compound; space group; case; method; remark; result; measured
TiTa5W6; Immm; -; TM; doubtful: it includes the strain energy of another functional's geometry; formation energy from the elements -0.1 eV per atom; -
1T-titanium disulphide; P-3m1; Fe-for-Ti substitution, 1 in 9; Hartree-Fock; doubtful: the run may have ended in a false, metastable or unconverged electronic or spin state; "total spin magnetic moment of the cell 4 Bohr magnetons; maximum local spin moment 4.526 Bohr magnetons"; -
LaRu2Ga2B; P4/mmm; neutral Ga-on-B antisite, 24-atom cell; r2SCAN+D3(BJ); -; D(E) averaged from about 0.4 eV below to about 0.4 eV above EF 0.297 states/eV per atom; -
ZnPS3; R-3; sheet, 2 layers; HSE06+D3; -; VBM depth below vacuum 6.8 eV; -
Au5Ga2Sn2; P-1; -; PBEsol; -; V/N 20 Å^3/atom; -
(110) TaW2Mo8 surface; C2/m; 4.1 Å film; r2SCAN+SOC; -; D(E) averaged from about 0.2 eV below to about 0.2 eV above EF 0.842 states/eV per atom; -
Sn5Ge2Si3; Imm2; -; r2SCAN; -; "a-axis length 4.253 angstrom; unit-cell parameter b 4.276 angstrom; lattice parameter c 30.47 angstrom"; -
TiNiAl2; P4/mmm; -; vdW-DF3-opt2; -; D(E) averaged from about 0.4 eV below to about 0.4 eV above EF 0.565 states/eV per atom; -
Ti5Sb3; -; slab model of the (101) surface, about 7 Å thick; LDA; -; D(E) averaged from about 0.2 eV below to about 0.2 eV above EF 1.152 states/eV per atom; -
Cd5S2Te3; Imm2; neutral vacant Te site (site 1 of 2), 30-atom cell; LDA; -; "calculated maximum bandgap in the neighbourhood of the Fermi energy 0.686 eV; calculated energy gap between occupied and unoccupied states 0.686 eV"; -
platinum monoboride (PtB); P-3m1; (11-20) slab, 7.7 Å film; PBEsol; -; work function φ 5.3 eV; -
cubic indium mononitride; -; Cl-for-N substitution, 1 in 16; r2SCAN+D3(BJ)-ATM; doubtful; substitutional energy 0.6 eV; -
(11-20) Ba8Sr6Ir surface; R-3; 11.4 Å film; PBEsol; -; D(E) averaged from about 0.2 eV below to about 0.2 eV above EF 1.238 states/eV per atom; -
Sr4RhPt; C2/c; -; SevenNet-l3i5 (machine-learned potential); -; "arithmetic mean of the Voigt and Reuss shear moduli 10.64 GPa; Hill-averaged Young's modulus 28.15 GPa; VRH Poisson's ratio 0.324; aggregate compressional wave velocity VP 2.759 km s⁻¹; S-wave velocity of the polycrystalline material 1.409 km s⁻¹; elastic Debye temperature θD 145.8 K"; -
Ca2AsI; R-3m; neutral Ca vacancy, 28-atom cell; r2SCAN; -; "total spin magnetic moment of the cell 2 Bohr magnetons; maximum local spin moment 0.377 Bohr magnetons"; -
(100) CuSbSe surface; Pmn2_1; 7.7 Å film; v2-sregTM; -; work function φ 4.7 eV; -
SrRuAgP; P4/nmm; neutral vacant Sr site, 32-atom cell, from the pure elements; r2SCAN; -; E_f 2.4 eV; -
(001) TaMoB surface; Cmcm; 4.7 Å film; BEEF-vdW; -; D(E) averaged from about 0.2 eV below to about 0.2 eV above EF 0.494 states/eV per atom; -
(110) NH4At surface; P-43m; 15.4 Å film; r2SCAN+D3(BJ); -; VBM depth below vacuum 5.1 eV; -
Ba3Bi2; P-3m1; -; PBEsol; doubtful; "crystallographic density Dx 6.179 g/cc; lattice parameter c 7.322 angstrom"; -
LaRhP; I4_1md; C-for-P substitution, 1 in 10; HSE06; -; D(E) averaged from about 0.4 eV below to about 0.4 eV above EF 0.405 states/eV per atom; -
Sr2SnI6; R-3m; In-for-Sn substitution, 1 in 4; r2SCAN+D3(BJ)-ATM; -; substitutional energy 0.2 eV; -
2H-YCuO2; P63/mmc; -; HSE06; -; "calculated maximum bandgap in the neighbourhood of the Fermi energy 3.963 eV; calculated energy gap between occupied and unoccupied states 3.963 eV"; YCuO2 (phase not stated): optical gap = 3.5 eV
Nb4NiAs; P4/mcc; -; r2SCAN; -; "a-axis length 6.228 angstrom; lattice parameter c 5.046 angstrom"; -